At the r²SCAN+rVV10 level, NbInO3 (R-3, #148) (partner: Pd(001), face: (0 0 1)) shows a Wad on Pd(001) (r²SCAN+rVV10) of 1.82 J m-2, an adhesion-to-cohesion ratio for contact with palladium (001) at the r²SCAN-rVV10 level of 0.43 and an interface energy with Pd(001) (r2SCAN+rVV10) of 0.43 J m-2.

According to HSE06 with r²SCAN's spin-orbit shift, MgCl2 on ZrNBr has a calculated band gap of the bottom layer of 2.58 eV and a calculated band gap of the top layer of 7.44 eV.

At the r²SCAN+rVV10 with HSE06 band edges level, Fm-3m K2Te(111)/I-42d CuGaSe2(103), lattice match 2 shows a ΔEv (film relative to the substrate) of 0.256 eV and a ΔEc (film relative to the substrate) of 1.67 eV.

According to r²SCAN+rVV10, P4/mmm TiAlN2(001) [rock salt (100)] on Pmn21 Ag3PS4(100) (remark: this method failed a lab check: work of separation) has a work of interfacial separation of 1.50 J m-2.

At the r²SCAN+rVV10 with HSE06 band edges level, I4/mmm OsAl2(101)/P42/nmc HfO2(100), lattice match 2 shows a ΔEv (film relative to the substrate) of 4.00 eV and a ΔEc (film relative to the substrate) of -1.27 eV.

According to r²SCAN+rVV10 with HSE06 band edges, a Fm-3m Pt(111) contact on Imm2 SrSi6N8(100) (remark: this method failed a lab check: a barrier's change between two metals on one substrate) has a ΦBn of 2.41 eV and a ΦBp of 2.03 eV.

At the r²SCAN with HSE06 band edges level, the CoSi2/Ga2AsSb(001) interface (remark: this method failed a lab check: a barrier's change between two contacts on one III–V crystal; this method failed a lab check: a barrier's change between two nitrides or other such compounds on Si or Ge) shows a ΦBn of 0.159 eV and a ΦBp of 0.253 eV.

According to r²SCAN+rVV10 with HSE06 band edges, Fd-3m MgAl2O4(110) on F-43m InP(110) has a ΔEv (film relative to the substrate) of -3.41 eV and a ΔEc (film relative to the substrate) of 2.48 eV.

According to r²SCAN+rVV10, Fd-3m ZnGa2O4(100) with a R-3m KDyS2(10-14) overlayer has a minimum interfacial distance of 2.13 angstrom and an interface dipole potential of -2.07 eV.

At the r²SCAN+rVV10 level, Ta2O5(100) covered by Co(0001) (remark: this method failed a lab check: a work of adhesion's change between two substrates) shows a work of separation (WoS) of 1.22 J m-2, a work of adhesion (lesser of the work of separation and twice the metal surface energy) of 1.22 J m-2 and an angle of contact of 121 deg.

According to r²SCAN+rVV10 with HSE06 band edges, R-3m PdCoO2(0001) on R-3m Ba3Nb2O8(0001) (remark: this method failed a lab check: a barrier's change between two metals on one substrate) has a ΦBn of 1.69 eV and a ΦBp of 4.50 eV.

At the r²SCAN+rVV10 with HSE06 band edges level, Pnma SrCaSi(100)/Cmc21 Al4CO4(110) shows a ΔEv (film relative to the substrate) of 3.06 eV and a ΔEc (film relative to the substrate) of -1.31 eV.

At the r²SCAN+rVV10 level, Pnma ThS2(001) with a Fm-3m Ni(111) overlayer (remark: this method failed a lab check: work of separation) shows a work of interfacial separation of 1.97 J m-2.

According to r²SCAN+rVV10, Fm-3m CaSe(100) on P63/mmc Na3P(0001) has a work of interfacial separation of 0.492 J m-2, a minimum interfacial distance of 2.75 angstrom and an interface dipole potential of 0.991 eV.

According to r²SCAN+rVV10, a vertical Cu2WS4/MoSi2N4 heterostructure of monolayers has an interlayer binding energy of 15.5 meV Å⁻², a van der Waals gap of 3.23 angstrom and an interface dipole energy of 0.0804 eV.

According to r²SCAN+rVV10 with HSE06 band edges, Fm-3m KI(110)/C2/m As2Te3(001) has a ΔEv (film relative to the substrate) of -1.76 eV and a ΔEc (film relative to the substrate) of 2.29 eV.

At the r²SCAN+rVV10 level, chalcopyrite magnesium germanium arsenide(100) shows a surface energy per unit area of 0.90 J m-2.

At the r²SCAN level, Al2YErO6 (Pmc21, #26) (remark: without LO-TO splitting) shows a highest optical phonon frequency at Γ of 738 cm^-1.

According to r²SCAN+rVV10, Fm-3m Ba2MgWO6(100) with a Fm-3m Ag(100) overlayer has a minimum interfacial distance of 2.48 angstrom and an interface dipole potential of 0.716 eV.

According to r²SCAN+rVV10, Fddd TiSi2(111) with a Cmcm CrB(010) overlayer has a work of interfacial separation of 3.96 J m-2, a minimum interfacial distance of 2.04 angstrom and a contact potential Vc of -0.312 eV.

At the r²SCAN level, Sb3Ti on top of a-HfSiO4 (remark: a learned potential made the glass; this method failed a lab check: effective work function on HfO₂) shows a WF_eff of 4.61 eV.

According to r²SCAN+rVV10 with HSE06 band edges, P4/nmm LaCuOS(102)/Fm-3m NaCl(100) has a ΔEv (film relative to the substrate) of 3.31 eV and a ΔEc (film relative to the substrate) of -0.520 eV.

At the r²SCAN+rVV10 with HSE06 band edges level, Fm-3m K2PtCl6(111)/P63/mmc MoSe2(0001) shows a ΔEv (film relative to the substrate) of -2.12 eV and a ΔEc (film relative to the substrate) of -0.595 eV.

According to PBEsol, Sn2InCo3 (P6/mmm, #191) (remark: the magnetic order is undecided) has a largest site-resolved magnetic moment of 0.30 Bohr magnetons, a saturation magnetic polarisation Js of 0.10 T, an unsigned degree of spin polarisation at EF of 64 % and a magnetic energy difference ΔE = E_other − EFM (lowest-energy other order) of 0.0 meV per magnetic atom.

According to HSE06 + SOC, Hg0.4375Cd0.5625S/CdS0.75Te0.25 on InP(001) has a ΔEc (second layer relative to the first layer) of 0.536 eV, a ΔEv (first layer relative to the second layer) of -0.451 eV, a calculated band gap of the first layer of 1.27 eV and a calculated band gap of the second layer of 1.35 eV.

According to r²SCAN+rVV10 with HSE06 band edges, C2/c CaGa4O7(100)/Fm-3m NiO(100) has a ΔEv (film relative to the substrate) of -0.746 eV and a ΔEc (film relative to the substrate) of -0.889 eV.

At the r²SCAN+rVV10 level, P63/mmc Ru(0001) with a Cmmm Ta5B6(010) overlayer shows a minimum interfacial distance of 2.08 angstrom.

According to r²SCAN+rVV10, Pnma YCuS2(101) with a Pnma MoO3(100) overlayer has a work of interfacial separation of 0.412 J m-2, a minimum interfacial distance of 1.94 angstrom and an interface dipole potential of 0.799 eV.

At the r²SCAN with HSE06 band edges level, the PtGe/GaSb(001) interface (remark: this method failed a lab check: a barrier's change between two contacts on one III–V crystal; this method failed a lab check: a barrier's change between two nitrides or other such compounds on Si or Ge) shows a ΦBn of 0.462 eV and a ΦBp of 0.0757 eV.

At the r²SCAN+rVV10 with HSE06 band edges level, Fm-3m Mg2Sn(110)/F-43m GaAs(110) shows a ΔEv (film relative to the substrate) of 0.382 eV and a ΔEc (film relative to the substrate) of -0.883 eV.

At the r²SCAN+rVV10 level, Fm-3m Cu(110) with a Pm-3m FeNi3(110) overlayer, lattice match 3 shows a work of interfacial separation of 4.80 J m-2, a minimum interfacial distance of 2.46 angstrom and a contact potential Vc of -0.219 eV.

At the a dielectric-dependent hybrid + SOC level, the BiScO3/AgNbO3 heterojunction, pseudomorphic on AgNbO3(001) (remark: this method failed a lab check: barrier for electrons) shows a ΔEc (second layer relative to the first layer) of -1.42 eV.